compound; space group; method; electron occupation of the 4p subshell per rubidium atom; normalized first moment of the occupied Rb 4p projected density of states about the VBM [eV]; electron occupation of the 3d subshell per zinc atom; normalized first moment of the occupied Zn 3d projected density of states about the VBM [eV]; electron occupation of the 3p subshell per chlorine atom; normalized first moment of the occupied Cl 3p projected density of states about the VBM [eV]
ZnLiRbCl4; P2_1/m; r²SCAN+rVV10; 6.0; -8.92; 10; -5.12; 5.7; -1.51